First-principles data

Calculations on interstitial hydrogen in amorphous indium zinc oxide (In:Zn = 5:1) (realization no. 1 of the 174-atom cell) with DFT-HSE06 (remark: a learned potential made the glass; the activation energy is too high, to judge by measurements) yield a long-range diffusion barrier relative to the most stable site, q = +1 of 1.17 eV.

With DD-PBE0, we obtain for oxygen vacancy in amorphous mixed Ga–Zn oxide, metal ratio Ga:Zn = 1:5 (realization no. 3 of the 150-atom cell) (remark: a learned potential made the glass; not checked against measurements) a long-range diffusion barrier relative to the most stable site, q = +2 of 1.69 eV.